At the PW91 level, ordered Mg0.5Cd0.25Zn0.25O in P4mm (+0.8% uniaxial strain along [110]) shows an energy difference ΔE with respect to the unstrained lattice of 0.346 meV per atom and a uniaxial stress σ (positive in tension) of 1.268 GPa.
According to PET-OMat-S (machine-learned potential), C54 titanium disilicide in Fddd (+2% uniaxial strain along [001]) has an energy difference ΔE with respect to the unstrained lattice of 5.597 meV per atom and a uniaxial stress σ (positive in tension) of 6.203 GPa.
According to PET-MAD-S 1.6 (machine-learned potential), ordered Hf0.75Ti0.25Si2 in C222 (+2% biaxial strain in the (001) plane) has an energy difference ΔE with respect to the unstrained lattice of 10.98 meV per atom and an average in-plane stress (tensile positive) of 5.445 GPa.
At the DFT (PBEsol) level, Ge5Si9 in R3m (+1% biaxial strain in the (10-10) plane) shows an energy difference ΔE with respect to the unstrained lattice of 2.316 meV per atom and an average in-plane stress (tensile positive) of 1.783 GPa.